Calculated properties

DFT-PBEsol run on LaIrGe3 in I4mm, (100) surface, 8.8 Å film finished: workfunction = 4.19 eV
DFT-PBE run on La3Y in P63/mmc, (0001) surface, 12.0 Å film finished: workfunction = 3.21 eV